Computed values

Cs adatom on free-standing 1L 1H-WSe2 with one top-face Se atom exchanged for O, adsorbed from above; r2SCAN+rVV10 (remark: the spin state depends on the k-mesh); Hirshfeld spin moment of Cs: 0.00 μ_B; M_tot: 1 μ_B